Calculated properties

Calculations on an O vacancy with added 2 H near the interface of Si4O5N2 on Si(001) (0.3 Å into the amorphous Si4O5N2 from interface 1) with TASK (remark: one site in one model; one charge is only metastable; the passivant doesn't stay bonded at the defect; its depth differs with its charge; the same calculation in HSE06 missed its lab check) yield an E(+2/+1) − E<sub>V</sub>, with E<sub>V</sub> of Si of -1.19 eV.
Calculations on O-vacancy defect near the interface between SiO<sub>2</sub> and Si(111) (d = 0.6 Å from interface 1 into a-SiO<sub>2</sub>, local coordination 2 × Si) with TASK (remark: one site in one model; one charge is only metastable; the same calculation in HSE06 missed its lab check) yield an E(+2/+1) − E<sub>V</sub>, with E<sub>V</sub> of Si of -0.48 eV, an E(+2/0) − E<sub>V</sub>, with E<sub>V</sub> of Si of -0.83 eV and an E(+1/0) − E<sub>V</sub>, with E<sub>V</sub> of Si of -1.17 eV.
Calculations on a Si monovacancy near the interface between HfO<sub>2</sub> and Si(001) (4.6 Å into the Si from interface 2, the lower (001) face of Si against HfO2, at a site bonded to 4 Si) with TASK (remark: one site in one model; one charge is only metastable; the same calculation in HSE06 missed its lab check) yield an E(+2/+1) − E<sub>V</sub>, with E<sub>V</sub> of Si of -0.36 eV, an E(+2/0) − E<sub>V</sub>, with E<sub>V</sub> of Si of -0.48 eV and an E(+1/0) − E<sub>V</sub>, with E<sub>V</sub> of Si of -0.59 eV.